Relaxed structures from a DFT study of interstitial Be at the As core of the 90° Shockley partial in GaAs (F-43m)

They can include metastable forms and reference structures, such as a clean host or a free molecule. Learned potentials proposed many of the starting structures, and made any amorphous part.

The defect in the dipole's cell (As288BeGa288, charge -3, net moment 1 μB), relaxed in r2SCAN:
577
Lattice="19.6274 -19.6999 0.0151 21.968 19.6999 -0.0305 0 0 16.0337" pbc="T T T"
As 20.444 -16.823 0.033
Ga 22.727 -15.988 0.025
As 15.674 -13.541 0.023
As 22.624 -13.531 0.014
Ga 17.992 -12.716 0.022
As 10.98 -10.271 0.025
As 17.965 -10.253 0.013
Ga 13.308 -9.428 0.004
Ga 20.284 -9.432 0.008
As 20.321 -6.973 0.005
Ga 29.498 -6.196 -0.003
Ga 8.601 -6.119 0.02
Ga 15.697 -6.144 0.003
Ga 22.64 -6.145 -0.002
As 36.238 -3.759 -0.008
As 8.512 -3.659 0.024
As 22.763 -3.687 -0.005
Ga 3.84 -2.864 0.026
Ga 18.182 -2.868 0
As 18.514 -0.423 -0.001
As 38.236 -0.433 0.014
Ga 1.209 0.427 0.05
Ga 35.904 0.394 0.026
As 35.436 2.83 0.025
As 21.123 2.873 -0.011
Ga 30.6 3.614 0
Ga 37.753 3.696 0.012
Ga 16.63 3.764 -0.006
As 30.593 6.105 -0.011
As 16.703 6.197 -0.01
As 23.573 6.164 -0.012
Ga 32.94 6.929 0.004
Ga 18.999 6.997 -0.011
Ga 25.905 6.98 -0.015
As 19.027 9.439 -0.011
As 25.945 9.443 -0.009
Ga 14.438 10.215 -0.011
Ga 21.325 10.264 -0.01
Ga 28.271 10.266 -0.007
As 14.417 12.641 0
As 21.299 12.713 -0.01
As 28.25 12.73 -0.009
Ga 16.69 13.498 -0.013
Ga 23.599 13.542 -0.008
As 23.51 15.995 -0.009
Ga 18.866 16.803 -0.007
Ga 31.836 -3.005 0.059
As 3.526 -0.41 0.097
Ga 7.922 0.405 0.06
As 32.307 -0.65 0.326
Ga 13.873 0.63 0.273
Ga 11.637 0.621 1.31
Ga 12.176 -6.058 1.948
As 12.238 -3.572 1.856
As 28.73 -0.438 1.944
Ga 24.316 0.425 1.943
As 10.963 2.943 1.897
Ga 8.704 7.036 1.944
As 16.984 -16.827 2.042
Ga 19.284 -15.989 2.037
As 19.167 -13.534 2.025
As 26.048 -13.491 1.991
Ga 14.453 -12.771 2.028
Ga 21.471 -12.711 2.017
As 14.458 -10.28 2.017
As 21.437 -10.255 2.011
As 28.307 -10.233 1.983
Ga 30.614 -9.46 1.996
Ga 9.816 -9.404 2.03
Ga 16.79 -9.443 2.02
Ga 23.739 -9.419 2.006
As 16.833 -6.971 2.021
As 23.77 -6.969 2.002
As 30.607 -7.034 2.002
As 9.83 -6.907 2.02
Ga 32.916 -6.29 2.036
Ga 19.17 -6.154 2.011
Ga 26.078 -6.148 1.992
As 5.044 -3.668 2.039
As 19.299 -3.693 2.014
As 26.175 -3.696 1.99
Ga 35.144 -2.972 2.026
Ga 21.64 -2.856 1.998
Ga 28.49 -2.893 1.988
Ga 14.677 -2.811 1.98
As 34.794 -0.547 2.03
As 21.952 -0.407 1.986
Ga 17.481 0.415 2.025
Ga 39.386 0.432 1.964
As 4.246 2.878 2.014
As 17.703 2.873 1.996
As 24.612 2.876 1.972
Ga 34.138 3.504 2.031
Ga 20.007 3.703 1.997
Ga 26.985 3.673 1.962
Ga 6.495 3.768 1.968
Ga 13.204 3.834 1.965
As 34.093 6.031 2.012
As 27.074 6.146 1.978
As 20.12 6.159 1.995
As 13.266 6.253 1.992
Ga 15.572 6.999 1.996
Ga 22.432 6.988 1.995
Ga 29.423 6.955 1.996
As 15.582 9.43 1.999
As 22.473 9.445 1.998
As 29.454 9.441 1.994
Ga 17.876 10.243 1.991
Ga 24.789 10.273 1.997
As 17.849 12.682 1.987
As 24.77 12.733 2.001
Ga 20.134 13.517 1.991
Ga 27.087 13.57 2.003
As 20.046 15.964 1.981
Ga 22.318 16.813 1.988
As 22.056 19.275 1.988
As 32.902 -3.886 2.057
Ga 7.36 -2.789 2.073
As 15.195 -0.399 2.056
Ga 4.689 0.432 2.091
Ga 31.037 0.359 2.068
As 31.668 2.771 2.05
As 7.066 -0.332 2.215
As 11.75 -0.359 3.634
Ga 11.191 -2.75 3.916
Ga 9.856 3.819 3.928
As 9.846 6.25 3.938
As 20.443 -16.824 4.042
Ga 22.732 -15.989 4.035
As 15.664 -13.564 4.031
As 22.621 -13.535 4.022
Ga 17.984 -12.73 4.029
Ga 24.911 -12.701 4.01
As 10.974 -10.286 4.029
As 17.961 -10.269 4.019
As 24.873 -10.252 4.007
Ga 13.292 -9.41 4.012
Ga 20.28 -9.442 4.015
Ga 27.169 -9.433 3.993
As 20.321 -6.984 4.01
As 27.175 -6.996 3.999
As 13.317 -6.914 3.987
Ga 29.478 -6.218 4.004
Ga 15.67 -6.119 4.023
Ga 22.636 -6.145 4.004
Ga 8.678 -6.009 4.031
As 29.504 -3.789 4.007
As 36.288 -3.802 4.012
As 22.758 -3.692 3.999
As 15.767 -3.649 4.03
As 8.709 -3.499 4.038
Ga 3.801 -2.874 4.032
Ga 18.147 -2.853 4.013
Ga 25.079 -2.858 3.996
As 38.442 -0.473 3.994
As 3.473 -0.417 4.037
As 25.349 -0.408 3.979
Ga 1.152 0.42 4.034
Ga 14.046 0.401 4.044
Ga 20.836 0.42 4.013
Ga 27.673 0.43 3.969
As 35.431 2.751 4.03
As 14.277 2.877 3.952
As 21.136 2.871 3.995
As 28.096 2.865 3.994
As 7.576 3.008 3.997
Ga 30.502 3.639 4.046
Ga 16.572 3.692 3.994
Ga 23.472 3.702 3.986
Ga 37.737 3.676 4.017
As 16.677 6.146 3.999
As 30.563 6.119 4.015
As 23.588 6.165 3.992
Ga 32.921 6.909 4.013
Ga 12.136 7.04 3.994
Ga 18.977 6.971 4
Ga 25.922 6.986 3.988
As 19.009 9.423 4.001
As 12.132 9.464 3.993
As 25.968 9.458 3.995
Ga 14.444 10.221 4.01
Ga 21.31 10.253 4.002
Ga 28.3 10.299 3.999
As 14.431 12.641 4.026
As 21.28 12.706 4.005
As 28.311 12.785 3.999
Ga 16.713 13.469 4.001
Ga 23.58 13.534 4.002
As 23.476 15.988 4.004
Ga 18.913 16.759 4.001
Ga 31.796 -3.043 4.053
As 31.808 -0.618 4.111
As 18.492 -0.407 4.069
Be 33.879 -0.33 4.091
Ga 36.191 0.349 4.059
Ga 8.091 0.622 4.299
Ga 10.322 0.614 5.335
As 10.943 2.939 5.908
Ga 19.267 -16.003 6.048
As 19.157 -13.545 6.035
As 26.046 -13.49 6.026
Ga 14.439 -12.785 6.031
Ga 21.464 -12.718 6.027
As 14.452 -10.292 6.011
As 21.43 -10.261 6.02
As 28.312 -10.236 5.992
Ga 16.784 -9.458 6.02
Ga 9.814 -9.412 6.032
Ga 23.733 -9.422 6.008
Ga 30.613 -9.442 6.008
As 16.834 -6.989 6.011
As 23.761 -6.971 6.009
As 30.614 -7.017 6.008
As 9.828 -6.914 6.032
Ga 19.168 -6.165 6.011
Ga 32.915 -6.234 6.036
Ga 12.171 -6.062 6.01
Ga 26.069 -6.147 6.004
As 5.015 -3.699 6.024
As 19.296 -3.707 6.004
As 26.16 -3.699 6.005
As 12.226 -3.572 6.006
Ga 35.182 -2.966 6.013
Ga 21.632 -2.869 6.001
Ga 28.468 -2.879 6.014
Ga 7.318 -2.811 6.021
As 34.966 -0.548 5.983
As 21.936 -0.42 6.005
As 28.689 -0.431 5.996
Ga 24.25 0.435 5.984
As 31.637 2.726 6.037
As 4.239 2.883 6.027
As 17.683 2.867 6.004
As 24.59 2.881 6
Ga 34.091 3.474 6.029
Ga 13.231 3.732 5.966
Ga 20.002 3.688 5.998
Ga 26.95 3.701 6.003
Ga 6.499 3.769 6.025
As 34.082 6.01 6.008
As 20.117 6.148 6.002
As 13.256 6.18 5.982
As 27.06 6.165 6.004
Ga 8.709 7.027 5.958
Ga 15.554 6.978 6.003
Ga 22.432 6.975 5.999
Ga 29.41 6.967 6.02
As 15.575 9.416 6.015
As 22.47 9.433 6.003
As 29.449 9.448 6.01
Ga 17.87 10.24 6.01
Ga 24.785 10.257 6.001
As 17.843 12.681 6.021
As 24.759 12.716 6.002
Ga 20.127 13.523 6.017
Ga 27.073 13.547 5.998
As 20.039 15.972 6.031
Ga 22.314 16.82 6.019
As 22.063 19.284 6.042
As 16.963 -16.844 6.056
As 32.913 -3.823 6.063
Ga 14.632 -2.782 6.057
As 6.773 -0.399 6.098
Ga 4.497 0.42 6.07
Ga 17.304 0.421 6.069
Ga 39.348 0.408 6.081
As 14.913 -0.33 6.197
Ga 31.046 0.266 6.224
As 10.21 -0.384 7.637
Ga 10.819 -2.775 7.915
Ga 9.871 3.789 7.926
Ga 22.725 -15.99 8.042
As 15.65 -13.568 8.038
As 22.623 -13.534 8.03
Ga 17.971 -12.732 8.036
Ga 24.902 -12.668 8.017
As 10.971 -10.291 8.035
As 17.952 -10.268 8.029
As 24.874 -10.227 8.013
Ga 13.298 -9.442 8.017
Ga 20.272 -9.443 8.023
Ga 27.176 -9.419 7.995
As 13.346 -6.962 7.992
As 20.307 -6.984 8.021
As 27.192 -6.98 8.001
Ga 15.691 -6.151 8.017
Ga 22.624 -6.153 8.014
Ga 29.496 -6.183 8.006
Ga 8.6 -6.12 8.036
As 29.557 -3.753 8
As 8.512 -3.661 8.04
As 15.819 -3.692 8.011
As 22.733 -3.698 8.014
Ga 3.833 -2.866 8.046
Ga 18.176 -2.873 8.014
Ga 25.05 -2.862 8.003
As 18.509 -0.427 8.013
As 25.29 -0.41 8.006
As 38.174 -0.439 8.038
Ga 20.827 0.421 8
Ga 27.606 0.42 7.972
As 35.383 2.775 8.032
As 7.632 2.888 8.004
As 21.122 2.87 8.009
As 28.087 2.853 8.007
As 14.354 3.01 8.003
Ga 30.51 3.614 8.042
Ga 23.456 3.703 8.01
Ga 37.702 3.664 8.022
Ga 16.635 3.76 8.009
As 30.563 6.102 8.027
As 9.84 6.223 7.957
As 16.707 6.194 8.009
As 23.574 6.161 8.01
Ga 32.919 6.9 8.014
Ga 12.137 7.007 7.981
Ga 19.002 6.997 8.008
Ga 25.906 6.978 8.014
As 12.133 9.436 7.984
As 19.026 9.441 8.014
As 25.944 9.441 8.012
Ga 14.431 10.236 8.015
Ga 21.325 10.263 8.01
Ga 28.272 10.26 8.019
As 14.405 12.666 8.036
As 21.295 12.713 8.017
As 28.25 12.726 8.011
Ga 16.686 13.499 8.024
Ga 23.595 13.541 8.012
As 23.502 15.994 8.017
Ga 18.852 16.809 8.026
As 20.441 -16.827 8.053
As 36.234 -3.771 8.063
Ga 31.831 -2.889 8.057
As 32.287 -0.526 8.129
As 3.51 -0.412 8.122
Ga 1.185 0.42 8.09
Ga 7.923 0.405 8.079
Ga 35.786 0.326 8.157
Ga 13.879 0.628 8.286
Ga 11.641 0.621 9.324
As 12.239 -3.574 9.871
As 28.7 -0.448 9.937
As 10.965 2.943 9.913
As 16.965 -16.837 10.048
Ga 19.264 -15.997 10.047
As 19.159 -13.541 10.037
As 26.048 -13.492 10.005
Ga 14.446 -12.772 10.045
Ga 21.463 -12.716 10.03
As 14.455 -10.281 10.03
As 21.431 -10.261 10.024
As 28.31 -10.235 9.994
Ga 30.621 -9.469 10.001
Ga 9.816 -9.409 10.042
Ga 16.786 -9.446 10.035
Ga 23.733 -9.426 10.02
As 16.828 -6.974 10.037
As 23.761 -6.976 10.015
As 30.616 -7.048 9.996
As 9.83 -6.91 10.033
Ga 19.163 -6.158 10.029
Ga 26.068 -6.158 10.004
Ga 12.175 -6.06 9.961
As 19.284 -3.698 10.034
As 26.155 -3.709 9.998
Ga 21.62 -2.861 10.021
Ga 28.462 -2.897 9.985
Ga 14.677 -2.812 9.996
As 21.886 -0.409 10.033
Ga 17.483 0.412 10.044
Ga 24.217 0.435 10.015
Ga 39.305 0.405 10.02
As 31.677 2.723 10.047
As 4.246 2.877 10.03
As 17.704 2.87 10.014
As 24.593 2.878 10.018
Ga 34.122 3.506 10.044
Ga 20.007 3.7 10.018
Ga 26.97 3.684 10.026
Ga 6.496 3.767 9.983
Ga 13.207 3.835 9.98
As 34.087 6.032 10.021
As 20.122 6.156 10.014
As 27.067 6.153 10.021
As 13.267 6.253 10.007
Ga 29.423 6.944 10.041
Ga 8.705 7.035 9.958
Ga 15.572 7.001 10.012
Ga 22.432 6.987 10.015
As 15.581 9.433 10.015
As 22.474 9.444 10.017
As 29.455 9.433 10.023
Ga 17.873 10.253 10.018
Ga 24.788 10.274 10.017
As 17.84 12.693 10.025
As 24.77 12.734 10.019
Ga 20.123 13.531 10.016
Ga 27.088 13.571 10.021
As 20.028 15.978 10.019
Ga 22.302 16.817 10.014
As 22.003 19.273 10.02
Ga 32.894 -6.206 10.057
As 32.873 -3.784 10.084
As 5.044 -3.668 10.056
Ga 35.124 -2.858 10.066
Ga 7.361 -2.79 10.089
As 34.639 -0.486 10.136
As 15.197 -0.4 10.074
Ga 31.08 0.268 10.078
Ga 4.687 0.431 10.107
As 7.066 -0.332 10.231
As 11.752 -0.36 11.649
Ga 11.193 -2.751 11.931
Ga 27.658 0.375 11.946
Ga 9.858 3.82 11.943
Ga 22.725 -15.993 12.048
As 15.677 -13.548 12.043
As 22.615 -13.54 12.035
Ga 17.991 -12.721 12.04
Ga 24.905 -12.711 12.024
As 10.976 -10.277 12.044
As 17.966 -10.261 12.034
As 24.864 -10.265 12.02
Ga 27.161 -9.457 12.005
Ga 13.296 -9.402 12.025
Ga 20.283 -9.439 12.029
As 20.321 -6.982 12.026
As 27.16 -7.027 12.007
As 13.318 -6.909 12.003
Ga 29.47 -6.295 11.997
Ga 15.671 -6.115 12.04
Ga 22.635 -6.148 12.019
Ga 8.68 -6.01 12.045
As 29.471 -3.888 11.973
As 22.75 -3.695 12.016
As 36.251 -3.749 12.047
As 15.764 -3.647 12.049
Ga 3.801 -2.871 12.046
Ga 18.144 -2.852 12.037
Ga 25.068 -2.866 12.003
As 3.467 -0.415 12.048
As 25.328 -0.416 12.004
Ga 35.945 0.348 11.973
Ga 1.142 0.418 12.042
As 28.132 2.819 12.023
As 35.441 2.806 12.034
As 14.275 2.878 11.97
As 21.129 2.873 12.023
As 7.577 3.009 12.012
Ga 16.57 3.689 12.011
Ga 23.462 3.71 12.019
Ga 37.737 3.689 12.018
As 16.676 6.143 12.012
As 23.584 6.171 12.017
As 9.847 6.251 11.954
Ga 32.932 6.922 12.02
Ga 12.137 7.042 12.009
Ga 18.976 6.97 12.016
Ga 25.916 6.998 12.017
As 19.011 9.421 12.018
As 12.131 9.466 12.008
As 25.968 9.466 12.017
Ga 14.439 10.235 12.017
Ga 21.309 10.256 12.018
Ga 28.301 10.304 12.019
As 14.421 12.661 12.024
As 21.28 12.709 12.02
As 28.313 12.787 12.017
Ga 16.694 13.515 12.029
Ga 23.579 13.538 12.019
As 23.477 15.991 12.019
Ga 18.879 16.812 12.028
As 20.435 -16.825 12.052
As 8.711 -3.5 12.052
Ga 31.711 -3.024 12.099
As 18.474 -0.406 12.102
As 38.28 -0.431 12.053
Ga 14.046 0.401 12.061
Ga 20.81 0.423 12.06
Ga 30.574 3.567 12.058
As 30.588 6.074 12.051
Ga 8.095 0.623 12.311
As 31.229 -0.619 12.457
Ga 10.325 0.615 13.35
As 28.948 -0.591 13.768
As 10.942 2.941 13.924
As 19.162 -13.538 14.049
As 26.044 -13.491 14.042
Ga 14.498 -12.717 14.043
Ga 21.466 -12.717 14.043
As 21.431 -10.26 14.036
As 14.479 -10.244 14.029
As 28.31 -10.242 14.009
Ga 30.613 -9.452 14.028
Ga 9.817 -9.408 14.048
Ga 16.808 -9.43 14.037
Ga 23.733 -9.429 14.023
As 16.848 -6.968 14.029
As 23.759 -6.98 14.024
As 30.607 -7.029 14.026
As 9.829 -6.911 14.049
Ga 32.911 -6.259 14.044
Ga 19.181 -6.153 14.03
Ga 26.068 -6.176 14.014
Ga 12.172 -6.06 14.028
As 5.019 -3.695 14.037
As 19.306 -3.698 14.025
As 26.145 -3.731 14.008
As 12.226 -3.57 14.024
Ga 28.456 -2.98 13.963
Ga 21.643 -2.863 14.023
Ga 35.092 -2.901 14.03
Ga 7.322 -2.811 14.035
As 21.954 -0.415 14.034
As 34.884 -0.438 14.012
Ga 24.276 0.434 14.014
As 4.236 2.884 14.04
As 17.676 2.868 14.025
As 24.606 2.883 14.018
Ga 13.229 3.735 13.984
Ga 19.993 3.691 14.019
Ga 26.976 3.693 13.998
Ga 34.24 3.659 14.031
Ga 6.498 3.768 14.04
As 20.114 6.149 14.019
As 34.15 6.133 14.03
As 13.253 6.184 14
As 27.07 6.161 14.018
Ga 8.708 7.022 13.975
Ga 15.554 6.977 14.013
Ga 22.426 6.981 14.017
Ga 29.422 6.962 14.027
As 15.575 9.415 14.017
As 22.469 9.437 14.018
As 29.454 9.445 14.024
Ga 17.869 10.242 14.021
Ga 24.783 10.264 14.018
As 17.844 12.685 14.024
As 24.761 12.721 14.017
Ga 20.128 13.531 14.027
Ga 27.075 13.552 14.013
As 20.04 15.982 14.03
Ga 22.316 16.826 14.031
As 16.969 -16.827 14.064
Ga 19.271 -15.996 14.06
As 32.875 -3.841 14.064
Ga 14.631 -2.781 14.076
As 6.778 -0.398 14.109
Ga 4.503 0.421 14.076
Ga 17.293 0.423 14.097
Ga 39.348 0.422 14.052
As 31.903 2.808 14.069
As 22.06 19.289 14.051
As 14.905 -0.328 14.219
Ga 32.553 0.4 14.206
As 10.209 -0.383 15.653
Ga 10.819 -2.773 15.933
Ga 27.87 0.408 15.885
Ga 9.869 3.788 15.944
Ga 24.904 -12.668 16.035
As 24.874 -10.227 16.031
Ga 27.177 -9.423 16.014
As 13.351 -6.951 16.012
As 27.192 -6.984 16.021
As 29.534 -3.761 16.012
As 15.823 -3.686 16.03
Ga 25.091 -2.855 16.013
As 25.468 -0.412 15.952
Ga 20.837 0.422 16.021
As 7.629 2.888 16.02
As 28.176 2.856 15.975
As 14.35 3.011 16.021
Ga 23.457 3.707 16.014
As 9.838 6.223 15.976
Ga 12.134 7.009 16.003
As 12.13 9.44 16.01
